Formula; Space group; Functional; Result
Pd6Ga2Sb; P-62m; r2SCAN; "Pd 4d orbital occupancy per atom 9.3; centroid of the occupied Pd 4d PDOS (EF = 0) -2.87 eV; Ga 4s orbital occupancy per atom 1.2; centroid of the occupied Ga 4s PDOS (EF = 0) -6.73 eV; Ga 4p orbital occupancy per atom 2.0; centroid of the occupied Ga 4p PDOS (EF = 0) -3.36 eV"
SrAg2GaAl; P4/nmm; r2SCAN; "Al 3p orbital occupancy per atom 2.7; centroid of the occupied Al 3p PDOS (EF = 0) -2.23 eV"